compound & system & method & remark & binding energy to the surface (negative if bound) [eV] \\
\hline
HfCp(NMe2)3 adsorbed on hydroxylated bixbyite In2O3(111), with 3.4 bridging OH per nm² & not dissociated, surface concentration 0.56E14 cm-2 & r2SCAN+rVV10 & not checked against measurements; a bond of the surface opens & -1.58 \\